First-principles data

With r²SCAN+rVV10, we obtain for orthorhombic Ir2 Lu3 Si3 (Cmcm) a net magnetic moment of 0.00 μB/atom.